## tetragonal CsN3 (space group I4/mcm), electrons
HSE06 + spin-orbit coupling results
peak relaxation-time-normalized power factor at 300 K: 18 ×10¹⁰ W/(m K² s)
peak relaxation-time-normalized power factor at 600 K: 46 ×10¹⁰ W/(m K² s)
peak relaxation-time-normalized power factor at 900 K: 72 ×10¹⁰ W/(m K² s)

## chalcopyrite silver thiogallate, mobile electrons
HSE06 + spin-orbit coupling results
peak relaxation-time-normalized power factor at 300 K: 1.8 ×10¹⁰ W/(m K² s)
peak relaxation-time-normalized power factor at 600 K: 4.8 ×10¹⁰ W/(m K² s)
peak relaxation-time-normalized power factor at 900 K: 8.6 ×10¹⁰ W/(m K² s)

## CaSn₂O₅ (space group No. 2), mobile electrons
HSE06 + spin-orbit coupling results
peak relaxation-time-normalized power factor at 300 K: 2.4 ×10¹⁰ W/(m K² s)
peak relaxation-time-normalized power factor at 600 K: 6.6 ×10¹⁰ W/(m K² s)
peak relaxation-time-normalized power factor at 900 K: 12 ×10¹⁰ W/(m K² s)

## Cu₃TaSe₃S (space group No. 160), valence-band holes
r²SCAN + spin-orbit coupling results
peak relaxation-time-normalized power factor at 300 K: 13 ×10¹⁰ W/(m K² s)
peak relaxation-time-normalized power factor at 600 K: 36 ×10¹⁰ W/(m K² s)
peak relaxation-time-normalized power factor at 900 K: 53 ×10¹⁰ W/(m K² s)

## BaU2O7 (space group I41/amd), holes
r²SCAN + spin-orbit coupling results
remark: The holes are so heavy that they may hop rather than move in bands, which the calculation assumes
peak relaxation-time-normalized power factor at 300 K: 9.8 ×10¹⁰ W/(m K² s)
peak relaxation-time-normalized power factor at 600 K: 11 ×10¹⁰ W/(m K² s)
peak relaxation-time-normalized power factor at 900 K: 11 ×10¹⁰ W/(m K² s)

## BaAgSF (space group No. 129), valence-band holes
r²SCAN + spin-orbit coupling results
peak relaxation-time-normalized power factor at 300 K: 14 ×10¹⁰ W/(m K² s)
peak relaxation-time-normalized power factor at 600 K: 25 ×10¹⁰ W/(m K² s)
peak relaxation-time-normalized power factor at 900 K: 32 ×10¹⁰ W/(m K² s)

## Ag₃Bi₃SnSe₈ (space group No. 166), valence-band holes
r²SCAN + spin-orbit coupling results
remark: The undoped crystal's own electrons and holes change the coefficient by 10 μV/K or more up to 10¹⁹ per cm³ at 300 K, up to 10²⁰ at 600 K and up to 10²⁰ at 900 K, and the second set's often at heavier doping and lower temperature too. Those values hang on the gap, and on giving electrons and holes the same relaxation time. r2SCAN usually makes a gap too narrow. HSE06 gives these bands a gap of 0.45 eV
peak relaxation-time-normalized power factor at 300 K: 27 ×10¹⁰ W/(m K² s)
peak relaxation-time-normalized power factor at 600 K: 68 ×10¹⁰ W/(m K² s)
peak relaxation-time-normalized power factor at 900 K: 100 ×10¹⁰ W/(m K² s)

## BaWO4 (space group Cmcm), electrons
HSE06 + spin-orbit coupling results
peak relaxation-time-normalized power factor at 300 K: 7.5 ×10¹⁰ W/(m K² s)
peak relaxation-time-normalized power factor at 600 K: 20 ×10¹⁰ W/(m K² s)
peak relaxation-time-normalized power factor at 900 K: 34 ×10¹⁰ W/(m K² s)